GaN (wurtzite), Y content 8.33% of cation sites, (0001) film, εxx = εyy = +2%, single SQS cell (Ga44Y4N48), single ferroelectric domain by DFT-PBEsol (remark: not checked against measurements) → stiffness coefficient C11 278 GPa, stiffness coefficient C12 104 GPa, stiffness coefficient C13 94 GPa, stiffness coefficient C33 284 GPa, stiffness coefficient C44 86 GPa
fourth transition state in the aqueous cleavage of the Si-N bond of Si(OH)3-NHSiH3 (a cluster model of silicon nitride) by HO2⁻ (keeping its O-O bond), 3 further explicit waters, etchant at 1 mol/L, associative path; at this point: Si-N breaks by B3LYP-D4/C-PCM → d(Si–N) for the bond to the leaving group 2.392 angstrom, magnitude of the imaginary vibrational frequency 177 cm⁻¹
SiO2(101) (α-cristobalite, OSiMe3: 2.4 nm⁻², OH: 2.4 nm⁻²), O atom (in a molecule with no bond to the surface; bonded to H and C; accepting an H bond from O, donating an H bond to O) of intact adsorbed MeOH, coverage = 0.61/nm2 by HSE06 ΔSCF on r2SCAN+rVV10 geometries (remark: its lab check passed, but had no case like this; one of several forms of this termination) → binding energy Eb of the oxygen 1s level with respect to the vacuum level of the surface without adsorbates (calibrated to one measured line) 537.80 eV, O 1s core-level shift with respect to the substrate line 0.57 eV
a-In-Ga-O (cation ratio In:Ga = 3:1), In atom (bonded to 4 O; to 5 O without the defect; 3.65 Å from the defect) at an O vacancy holding one H (charge +1; as H on metal; the missing O was bonded to 3 In and 1 Ga; nearest metals Ga at 1.7 Å, In at 2.2 Å, In at 2.5 Å, Ga at 3.3 Å and In at 3.4 Å) by HSE06 on r2SCAN geometries (remark: such values missed their lab check, which had only other elements; a learned potential made the glass) → ¹¹⁵In quadrupolar coupling constant C_Q -317 MHz
the gas-phase reaction PH2(NHMe) → PH2 + NHMe by a collision-limit estimate on ωB97M(2)//PBE0-D3(BJ) (remark: not checked against measurements) → log10 k∞ (s⁻¹), upper bound, 200 °C -15.4, log10 k∞ (s⁻¹), upper bound, 300 °C -9.5, log10 k∞ (s⁻¹), upper bound, 400 °C -5.4
amorphous In2O3, O atom (neighbours In at 2.04 Å (which has 4 O), In at 2.08 Å (6 O), In at 2.15 Å (5 O); 2.31 Å from the defect) at an O vacancy (charge 0; the missing O was bonded to 4 In; nearest metals In at 1.8 Å, In at 2.0 Å, In at 2.6 Å, In at 3.0 Å and In at 3.7 Å) by LAK with a full core hole on r2SCAN geometries (remark: such values missed their lab check; a learned potential made the glass; it may ionize in a larger cell) → chemical shift of the O K absorption edge onset vs. the same atom with the defect absent -0.53 eV, centre-of-gravity shift of the O K-edge absorption spectrum with respect to the same atom in the defect-free cell -0.37 eV
Si0.5Ge0.5(100) 2×1 with a single F bonded to each dimer atom, etch step (*Si)2(*SiF)GeF + H(g) → (*Si)(*SiF)GeHF + *Si• (H• breaking the Ge-Si back bond, from the Ge side), Ge site with initial d(Ge–F) = 1.74 Å and d(Ge–Si) = 2.40, 2.41, 2.46 Å, 1.22 nm² supercell by HSE06-D3(BJ)//r2SCAN+rVV10 (remark: not checked against measurements; one random arrangement of the alloy; other bonds change too) → E(product) − E(separated reactants) -1.32 eV
zinc-blende InP in F-43m, vacancy of In next to a vacancy of P, charge -1, spin 1/2, about C3v symmetry, nucleus: P with 3 In at 2.51 to 2.53 Å, 4.83 Å from the atom with the most spin, mean of 3 alike by DFT-HSE06 (remark: this charge is never the stable one; the isotropic part lacks core polarization) → smallest-magnitude principal value of the ³¹P hyperfine tensor 1.51 MHz, middle principal phosphorus-31 HFC value by magnitude 1.63 MHz, ³¹P principal hyperfine coupling constant (largest in magnitude) 3.85 MHz